ZnSnO3 (C2/m), +1.5% shear strain between [100] and [010]; DFT-LDA (remark: doubtful); hole mass (harmonic mean over directions): 2.790 m_e
half-Heusler HfNiSi; GGA-PBE; hole mass (harmonic mean over directions): 0.674 m_e; shear modulus (Hill average): 87.53 GPa; Young's modulus (Hill average): 220.9 GPa; elastic constant C11: 269.2 GPa; elastic constant C12: 97.23 GPa
Al2SeS (P-6m2), +3% biaxial strain in the (0001) plane; r2SCAN+D4; hole mass (harmonic mean over directions): 0.524 m_e
gadolinium aluminate (GdAlO₃) (P3m1); DFT-LDA; hole mass (harmonic mean over directions): 1.615 m_e; largest spin moment on one atom: 6.763 μB; vs lab value: GdAlO3 (Pnma): ordered moment = 6.1 μB (for Gd, below 0.83 of the Néel temperature, neutron diffraction)
KNa4LiSb2 (R-3m); r²SCAN; hole mass (harmonic mean over directions): 0.483 m_e
W₂Se₃Te (P3m1), +1% equibiaxial strain in (0001); rev-vdW-DF2; hole mass (harmonic mean over directions): 0.949 m_e; energy relative to the unstrained cell: 2.606 meV/atom; mean in-plane stress, positive in tension: 1.964 GPa
Sc2GeHfO7 (Cm); revTPSS (remark: doubtful); hole mass (harmonic mean over directions): 3.798 m_e
Y2Ge2Te5 (P-3m1); DFT-LDA; hole mass (harmonic mean over directions): 1.216 m_e
α-quartz SiO2 (P3121); r²SCAN (remark: doubtful); hole mass (harmonic mean over directions): 3.288 m_e
NaO3F (P213); GGA-PBEsol; hole mass (harmonic mean over directions): 5.141 m_e; shear modulus (Hill average): 10.42 GPa; Young's modulus (Hill average): 27.82 GPa; elastic constant C11: 36.64 GPa; elastic constant C12: 23.77 GPa
Pb2HfSnO6 (P4/mmm); mBJ; hole mass (harmonic mean over directions): 0.629 m_e
Sn₂SSe₃ (P-3m1); PBE+D3(BJ); hole mass (harmonic mean over directions): 0.679 m_e